Formula; System; Theory; Remark; Enthalpy at 298 K relative to the separated reactants [kJ/mol]
reactant complex of the gas-phase silylation Ni(dmap)2 + SiH2Cl2 → Ni(SiHCl2)(dmap) + Hdmap; "singlet; Hdmap: 1-dimethylamino-2-propanol, dmap: 1-dimethylamino-2-propoxide"; r2SCAN-D4//ωB97X-D3(BJ); "not checked against measurements; spin-contaminated"; -34.1
the reactant complex of the gas-phase ligand exchange SiH(CH3)2(N(CH3)2) + Al(CH3)3 → Si(CH3)3(N(CH3)2) + AlH(CH3)2; singlet; PBE0-D3(BJ)//ωB97X-D3(BJ); not checked against measurements; -95.8